Calculated properties

Within r²SCAN+rVV10, Mo2SSe3 (Pmn2_1) is found to have a formation energy of -0.83 eV per atom.
Pb8S2Te5Se (P2/m) was studied in HSE06, where its formation energy equals -0.49 eV per atom.
orthorhombic perovskite RhSmO3 was studied in r2SCAN (remark: doubtful: it includes the strain energy of another functional's geometry), where its formation energy equals -2.29 eV per atom.
Within MACE-MPA-0 (machine-learned potential), InRbP (C2/m) is found to have a formation energy of -0.36 eV per atom.
Pb3CdSSeTe2 (Fmmm) was studied in r2SCAN, where its formation energy equals -0.54 eV per atom.
Within PBEsol, Sb3As5Te6 (Pm) (remark: doubtful: it relaxed to a cell whose proportions differ from the given one's by over 8%) is found to have a formation energy of -0.02 eV per atom.
Within r2SCAN, CoAuS2 (P6_3/mmc) is found to have a formation energy of -0.47 eV per atom.
YWN3 (C2/c) was studied in SevenNet-l3i5 (machine-learned potential), where its formation energy equals -1.04 eV per atom.
Within PBEsol, AlLiSe2 (I-42d) is found to have a formation energy of -1.05 eV per atom.
Cu2Fe3Ni3 (Cmmm) was studied in PBEsol, where its formation energy equals 0.05 eV per atom.
Mn2RhVSe8 (P-1) was studied in BEEF-vdW (remark: doubtful: it includes the strain energy of another functional's geometry), where its formation energy equals -0.46 eV per atom.
Al2Sc6N (Fm-3m) was studied in PET-OMAD-S (machine-learned potential), where its formation energy equals -0.75 eV per atom.
Pd2PtMg3 (P4/mmm) was studied in LDA (remark: doubtful: it includes the strain energy of another functional's geometry), where its formation energy equals -0.76 eV per atom.
Pb4SnSe5 (C2/m) was studied in HSE06, where its formation energy equals -0.56 eV per atom.
Within optB88-vdW, Zn4Te3S (P-43m) is found to have a formation energy of -0.56 eV per atom.
Within PET-OMat-S (machine-learned potential), HgCdSSe (P3m1) is found to have a formation energy of -0.40 eV per atom.